Crystal & Space group & Theory & Remark & Highest zone-center phonon [cm-1] \\
\hline
Mn2Co3PtNi2 & Pmm2 & MACE-MPA-0 (machine-learned potential) & without LO-TO splitting & 254 \\
tetragonal AuPdSn4 & I-4m2, tetragonal & SevenNet-l3i5 (machine-learned potential) & without LO-TO splitting & 137 \\
monoclinic Co5Rh & C2/m, monoclinic & SevenNet-l3i5 (machine-learned potential) & without LO-TO splitting & 289 \\
C2HgN2Te2 & C2/m & LDA & without LO-TO splitting & 2072 \\
hexagonal B2GeHf4Zn & P-6m2, hexagonal & PET-MAD-S 1.6 (machine-learned potential) & without LO-TO splitting & 542 \\
rhombohedral Al6As3InSb4 & R3m, rhombohedral & MACE-MPA-0 (machine-learned potential) & without LO-TO splitting & 330 \\
WCo4Al3 & I4/mmm & EAM (force field) & without LO-TO splitting & 315 \\
tetragonal Al4Cu3Ru & P4/mmm, tetragonal & HSE06 & without LO-TO splitting & 334 \\
monoclinic Co2PtSi3Ti3 & Cm, monoclinic & PET-OMat-S (machine-learned potential) & without LO-TO splitting & 424 \\
monoclinic AgAl15Mo3Ni2 & Cm, monoclinic & SevenNet-0 (machine-learned potential) & without LO-TO splitting & 380 \\
Au2InBi & P4/mmm & PET-MAD-S 1.6 (machine-learned potential) & without LO-TO splitting & 118 \\
orthorhombic IrTi4Zn3 & Pmmm, orthorhombic & PBEsol & without LO-TO splitting & 312 \\